| formula | symmetry | case | method | remark | result |
|---|---|---|---|---|---|
| wurtzite aluminum nitride | P63mc, No. 186 | pair made of a B-for-Al substitution and a Be-for-Al substitution, charge 0, spin 1/2, about C1 symmetry, nucleus: N with 4 Al at 1.87 to 1.90 Å, 2.93 Å from the atom with the most spin | HSE | - | isotropic hyperfine parameter A_iso of ¹⁴N 1.90 MHz; ¹⁴N anisotropic hyperfine constant b (A∥ = a + 2b) 1.44 MHz; quadrupolar coupling constant C_Q for nitrogen-14 -0.11 MHz; nuclear quadrupole coupling asymmetry η 0.88; Voronoi spin population of the atom 0.023 electrons; s-projected spin magnetization within the atom's PAW sphere 0.001 electrons |
| wurtzite gallium nitride | - | pair made of a Sn-for-Ga substitution and F in an interstitial position, charge +1, spin 1/2, about C1 symmetry, nucleus: N with 3 Ga at 1.89 to 1.95 Å and 1 F at 2.16 Å, with the most spin | r2SCAN on HSE06 geometries | in a test radical the isotropic part was over 25% off the all-electron value | isotropic hyperfine parameter A_iso of ¹⁴N 58.2 MHz; ¹⁴N anisotropic hyperfine constant b (A∥ = a + 2b) 38.8 MHz |